Simulation summary

vdW-DF2 predicts that VWS2Te2 [P3m1] has a volume per atom of 24.5 Å³ per atom. r2SCAN+D3(BJ) gives ClF [P2_1/c] (4.5 GPa) (remark: without LO-TO splitting) a highest-frequency Γ mode without LO–TO splitting of 687 cm⁻¹. DFT-r2SCAN predicts that Ca2CoO3 [Immm] has a lowest zone-center optical phonon frequency (negative if imaginary) of 117.1 cm⁻¹. DFT-r2SCAN gives CaPdRhP2 [I-4m2] (on the lattice of CaPdNiP2) a phonon resistivity ρph perpendicular to c at T = 300 K of 44.21 μΩ·cm, a phonon-limited resistivity along the c axis at 300 K of 13.11 μΩ·cm, a λe-ph of 0.370 and a mean free path of electrons at 300 K of 9.036 nm.